First-principles data

Crystal & Symmetry & Method & Density of states within about 0.2 eV of the Fermi energy [states/eV per atom] & Hill-averaged shear modulus G$_H$ [GPa] & E$_{VRH}$ [GPa] & Elastic stiffness c11 [GPa] & Elastic stiffness c12 [GPa] & Elastic stiffness c13 [GPa] \\
\hline
Pt$_2$Au$_3$ & #139 & PBEsol & 0.565 & 40.56 & 114.5 & 286.2 & 167.7 & 196.3 \\